Calculated properties

compound; system; method; remark; 0/-2 trap level above the valence band edge of 4H-SiC [eV]
V_O near the interfaces of SiO2 on the two polar faces of 4H-SiC; 0.7 Å into the amorphous SiO2 from interface 2, the C face, (000-1), of 4H-SiC against SiO2, at a site bonded to 1 C + 1 Si; TASK; "one site in one model; one charge is only metastable; the defect moves or rebonds away from this site; the same calculation in HSE06 missed its lab check"; 3.09